DFT results

m-HfO2, Au_i defect, +2 charge state, S = 1/2, near-Ci symmetry; r²SCAN on HSE06 geometries (remark: this charge is never the stable one); net unpaired spin on all gold atoms combined 0.43 electrons; net unpaired spin on all hafnium atoms combined -0.01 electrons; net unpaired spin on all oxygen atoms combined 0.58 electrons
diamond cubic Si (Fd-3m), Au on Si's site next to interstitial H, charge 0, spin 1, about Cs symmetry; PBEsol on HSE06 geometries (remark: the ground state is unsure); net unpaired spin on all gold atoms combined 0.26 electrons; net unpaired spin on all hydrogen atoms combined 0.04 electrons; net unpaired spin on all silicon atoms combined 1.70 electrons
low quartz (SiO2), Au_i defect, q = 0, S = 1/2, approximately C1 symmetry; PBEsol on HSE06 geometries (remark: this charge is never the stable one); net unpaired spin on all gold atoms combined 0.41 electrons; net unpaired spin on all oxygen atoms combined 0.51 electrons; net unpaired spin on all silicon atoms combined 0.08 electrons
beta-Si3N4 (P63/m), interstitial Au, charge 0, spin 1/2, about C3h symmetry; hybrid DFT (HSE06); net unpaired spin on all gold atoms combined 0.45 electrons; net unpaired spin on all nitrogen atoms combined 0.49 electrons; net unpaired spin on all silicon atoms combined 0.07 electrons